formula & space group & method & result \\
\hline
Mg2Ag3Al & Cmcm & r2SCAN meta-GGA & quadrupole coupling size (Al) 0.244 MHz; highest NQR line (Al) 0.070 MHz \\
C32H32N2O2 & P-1 & r²SCAN+rVV10 shifted to the HSE06 gap & refractive index at long wavelengths 2.00; electronic permittivity 4.00; birefringence at long wavelengths 0.922; birefringence at 589 nm 2.862; onset of direct absorption at 1 per μm 2.03 eV; calculated onset above band gap 0.05 eV \\
VRhSb & F-43m & r2SCAN meta-GGA & permittivity at 633 nm (ε1) 16; permittivity at 633 nm (ε2) 12 \\
Zr2IrGa & P21/m & r2SCAN meta-GGA & states at the Fermi level per eV per atom of its element (Zr 4d) 0.70; states at the Fermi level per eV per atom of its element (Ir 5d) 0.26; states at the Fermi level per eV per atom of its element (Ga 4s) 0.019; states at the Fermi level per eV per atom of its element (Ga 4p) 0.26 \\
C28H20N2O4 & P-1 & r²SCAN + SOC & valence spin splitting 0.00 meV; valence spin splitting coefficient α 0.00 eV Å; conduction spin splitting 0.00 meV; conduction spin splitting coefficient α 0.00 eV Å \\
tetragonal dimagnesium cobalt pentahydride & - & r2SCAN meta-GGA & gap slope with pressure -3.4 meV/GPa; calculated gap slope with log volume 0.26 eV; calculated least direct gap slope with log volume -0.09 eV; hydrostatic bulk modulus 76.4 GPa \\
SrRu2Ge2B & P4/mmm & r2SCAN meta-GGA & field gradient Vzz (B) 1.85 ×10²¹ V/m²; field gradient's asymmetry (B) 0.00; quadrupole coupling size (B) 1.81 MHz; highest NQR line (B) 0.906 MHz \\
Na3NpPu2Se6 & C2/m & r²SCAN+rVV10 & mean Bader basin volume (Na) 9.6 Å³; mean Bader basin volume (Np) 21.9 Å³; mean Bader basin volume (Pu) 21.6 Å³; mean Bader basin volume (Se) 37.3 Å³ \\